unsupported (111) nanosheet comprising 8 cationic layers of orthorhombic Pca21-ZrO2, top and bottom surfaces each losing 4 O per 46 Å² cell and gaining 2 F per O lost, polar direction c
functional: r2SCAN on r2SCAN+rVV10 geometries
remark: not checked against measurements
energy of the crystal that it was cut from relative to the bulk monoclinic (P21/c) phase: 50.0 meV per cation
vacuum level at the polarization's positive face minus that at its negative face: -1.89 eV

unsupported (111) nanosheet comprising 5 cationic layers of orthorhombic Pca21-HfO2, peroxide-type oxygen adsorption on both sides, 1 O per side per 45 Å² cell, polar c-axis
functional: one-shot HSE06 on r2SCAN+rVV10 orbitals and geometries
remark: not checked against measurements
energy of the crystal that it was cut from relative to the bulk monoclinic (P21/c) phase: 71.9 meV per cation
change in ionisation energy from the bare film (from the bulk band edge, mean of both faces): 0.29 eV

a free-standing (010) film of 2 cation layers cut from polar orthorhombic (Pca21) Hf0.5Zr0.5O2, polar axis c, Hf and Zr in alternate planes, with 2 × (O replaced by 2 F) on each face per 27 Å² cell
functional: LDA on r2SCAN+rVV10 geometries
remark: not checked against measurements
energy of the crystal that it was cut from relative to the bulk monoclinic (P21/c) phase: 43.3 meV per cation